Q: What does r2SCAN+rVV10 give for GaSi2Sb (Pmn2_1)?
A: The computed band gap is 0.00 eV.

Q: What does r²SCAN give for the YCoRu(001) surface (Imma)?
A: The surface energy is 1.92 J/m².